Q: What does r²SCAN give for tetragonal Ca3Ga2Te2O12 [I-42d]?
A: The mass density is 4.89 g/cm3, the E_compound − E_competing phases is 39 meV per atom and the cohesive energy (E_coh) is 4.80 eV atom⁻¹.

Q: What does HSE give for trigonal ordered Ge0.025Si0.975C [P3m1]?
A: The calculated minimum direct band gap is 3.89 eV.

Task: estimate the r²SCAN result for trigonal Zr33PdAu11C30 [P31m].
Answer: magnetic moment 0.00 μ_B/atom

Q: What does r²SCAN+rVV10 give for monoclinic ZnNb7S16 [P2/c] (remark: the magnetic order is undecided)?
A: The magnetic moment is 0.00 μ_B/atom.

Q: What does HSE give for monoclinic ordered W0.5Mo0.5O3 [P2_1/c]?
A: The calculated minimum direct band gap is 2.88 eV.

Q: What does r²SCAN give for orthorhombic CaRhO3 [Pnma]?
A: The shear modulus G is 77 GPa and the modulus of elasticity in tension is 199 GPa.

Task: estimate the r²SCAN+rVV10 result for monoclinic Bi3InS6 [P2_1/m].
Answer: shear modulus G 23 GPa and modulus of elasticity in tension 60 GPa

Q: What does r²SCAN give for Mg5Zr2Rh3 [P4/mmm]?
A: The average volume per atom is 19.1 A^3/atom.